{"formula": "a-In-Zn-O (cation ratio In:Zn = 5:1)", "case": "O atom (bonded to 4 In; 2.10 Å from the defect) at an O vacancy (charge +2; the missing O was bonded to 4 In; nearest metals In at 2.3 Å, In at 2.7 Å, In at 2.7 Å, In at 2.8 Å and In at 3.4 Å)", "xc": "DFT-r2SCAN", "remark": "such values missed their lab check; a learned potential made the glass", "C_Q (e²qQ/h) of ¹⁷O [MHz]": 2.54, "EFG asymmetry parameter η": 0.50}
{"formula": "neutral Cd–S bond hydrolysis in Cd(OH)(H2O)2–SH (CdS cluster model) in water", "case": "hydrolysis in pure water, 3 additional explicit water molecules", "xc": "PBE0-D3(BJ)/SMD//B3LYP-D4", "remark": "this method missed its lab check; the metal has fewer neighbors than in many solids, so may react far more easily than its film; the metal may hold too few waters; ωB97M-V's barriers on metals are below measured ones", "largest free energy barrier at 25 °C measured from the reactants or any preceding minimum [kJ mol⁻¹]": 69.3, "log₁₀(k_TST/s⁻¹) per bond (pure H₂O, 25 °C)": 0.7}
{"formula": "gas-phase dissociative ionization e⁻ + TeH(NEt2) → TeH⁺ + NEt2 + 2 e⁻", "xc": "ωB97M-V//ωB97X-D3(BJ)", "remark": "not checked against measurements", "thermochemical threshold at 0 K [eV]": 10.65}
{"formula": "O adsorbed on clean Ag(111), coverage 10.4 nm⁻²", "case": "surface area of 0.86 nm² per cell", "xc": "r2SCAN+rVV10", "remark": "a rebuilt layer, which a real surface needn't reach; from a provisional projection", "ICOHP_avg(O–Ag) for introduced O bound to 4 Ag (the highest of them more than 0.6 Å above that O) [eV]": -1.65, "average O-Ag bond order (ICOBI) for added O bonded to 4 Ag (at least one of them more than 0.6 Å above the O)": 0.25}
{"formula": "third transition state in the aqueous cleavage of the Si-Ge bond of SiH2-Ge on an edge of a ten-atom cage cut from silicon and capped with H, as on a (100) face, with Si elsewhere (a cluster model of SiGe) by HF", "case": "3 further explicit waters, etchant at 1 mol/L, associative path; at this point: 2 H transfers", "xc": "ωB97M-V/SMD//B3LYP-D4", "Wiberg bond order between the central Si and the leaving Ge": 0.05, "IAO partial charge of the central Si [e]": 0.90, "IAO charge on the leaving Ge [e]": -0.25}
{"formula": "H2Se adsorbate on a clean TiSi2(001) substrate (C54 phase)", "case": "undissociated, 0.64 molecules/nm²", "xc": "RPBE", "remark": "not checked against measurements; the thin slab distorts; the surface is metastable, as it has a lower form; at best metastable, as a reacted form is lower in r2SCAN+rVV10", "energy of adsorption, negative when adsorption is favorable [eV]": -0.44}
{"formula": "HfO2(001) (monoclinic, hydroxylated, bridging OH at 7.6 nm⁻²)", "case": "C atom (in C12H29N3Ta; bonded to 2 H, N and C; one of 4 alike) of the adsorbed product of the step O-H* + Ta(NtBu)(NEt2)3 → O-Ta(NtBu)(NEt2)2* + HNEt2, areal coverage of 0.95 per square nanometer", "xc": "r2SCAN ΔSCF on r2SCAN+rVV10 geometries", "remark": "its lab check passed, but had no case like this; the product may have lower forms", "E_B(C 1s) (adsorbate-free surface E_vac = 0, calibrated to one experimental line) [eV]": 290.33}
{"formula": "acid attack by aqueous H3O⁺ on the silicon nitride model cluster SiF3-NHSiF3 with hydrolysis of its Si–N bond", "case": "with 3 extra explicit water molecules and 1 M etchant, via an associative route", "xc": "r2SCAN-D4/SMD//B3LYP-D4", "remark": "this method missed its lab check; in ωB97M-V/SMD it lies below a neighboring minimum, so is no barrier from that side; probably too high, as the hydronium must stay beside the bond", "G_rel of the 2nd TS (H transfer, 25 °C, reference: reactants at infinite separation) [kJ mol⁻¹]": 28.6}
{"formula": "Fe on Ga's site with added H near the interface of Al2O3 on GaN(0001)", "case": "3.4 Å into the GaN from interface 1, the Ga face, (0001), of GaN against Al2O3", "xc": "DFT-HSE06", "remark": "one site in one model", "net spin moment of the cell at charge 0 [μB]": 4, "peak single-atom spin from Hirshfeld population analysis, on Fe, in the 0 charge state [μB]": 3.50}
{"formula": "aqueous cleavage of the Si-C bond of Si(OH)2-CH2 in the ring Si(OH)2CH2(SiH2CH2) (a cluster model of SiC or SiCO) by HF2⁻", "case": "with 3 extra explicit water molecules and 1 M etchant, via an associative route", "xc": "ωB97M-V/SMD//B3LYP-D4", "remark": "this method missed its lab check", "largest free energy barrier at 25 °C measured from the reactants or any preceding minimum [kJ mol⁻¹]": 75.8, "log10 k (Eyring, per bond, k in s⁻¹, 25 °C, 1 M etchant)": -0.5, "dilute-limit log k at 25 °C (k = second-order Eyring rate constant per bond in M⁻¹ s⁻¹)": -0.5}
{"formula": "outward migration of B at the FM Ni(111) surface", "case": "2.1 × 10¹⁴ B atoms/cm², migration from the most favorable site 2.15–4.3 Å deep to the most favorable one no deeper than 2.15 Å", "xc": "r2SCAN+rVV10 + harmonic transition-state theory on rescaled rev-vdW-DF2 geometries and vibrations", "remark": "not checked against measurements", "log₁₀(k/s⁻¹) at 200 °C": -3.5, "log₁₀(k/s⁻¹) at 300 °C": -0.5, "log₁₀(k/s⁻¹) at 400 °C": 1.5}
{"formula": "tetragonal Ta4N3", "sg": "No. 139", "case": "migration of the Sn interstitial, defect rock salt, vacancies ordered", "xc": "DFT-r2SCAN", "Q_Bader(Sn), lowest-energy state [e]": -0.70, "magnetic moment of Sn in the lowest-energy state [μB]": 0, "ΔV_rel (ground state) [Å^3]": 22.6, "shortest Sn-Ta distance in the lowest-energy state [Å]": 2.49, "shortest Sn-N distance in the lowest-energy state [Å]": 3.01}
{"formula": "reaction Co(tmeda)Cl2* → CoCl2* + tmeda* on Si-terminated CoSi2(111)", "case": "tmeda: tetramethylethylenediamine", "xc": "rev-vdW-DF2", "remark": "this method missed its lab check", "energy barrier for the surface reaction from the adsorbed initial state [eV]": 0.65}
{"formula": "HBr/a-Al2O3 (coverage 2.7 nm⁻², clean starting surface)", "case": "removal of one surface atom as H2O(g), surface area of 1.11 nm² per cell", "xc": "r2SCAN+rVV10", "remark": "not checked against measurements; a rebuilt layer, which a real surface needn't reach; an upper bound; one patch of a glass that a learned potential made", "removal energy at the easiest site found, with any ligands taken from the surface [eV]": 2.54}
{"formula": "Ti substituting for Si at the (101) twin boundary in MnP-type NiSi", "case": "1.98 solute atoms per nm²", "xc": "DFT-r2SCAN", "remark": "a lower structure may exist", "nearest-neighbor Ti-Ni distance (shortest) [Å]": 2.41, "nearest-neighbor Ti-Si distance (shortest) [Å]": 2.78, "Bader charge q_B of the Ti impurity [e]": 1.48, "additional expansion perpendicular to the boundary plane vs. the clean boundary [Å]": 0.06}
{"formula": "HNMe2 adsorbed on hydroxylated monoclinic ZrO2(001), with 7.5 bridging OH per nm²", "case": "coverage 0.93 per nm², intact", "xc": "r2SCAN+rVV10", "surface distortion energy [eV]": 0.33, "deformation energy of the adsorbate [eV]": 0.03, "adsorbate-surface interaction energy E_int at the adsorbed geometry [eV]": -1.50, "nonlocal dispersion contribution to the adsorption energy [eV]": -0.35}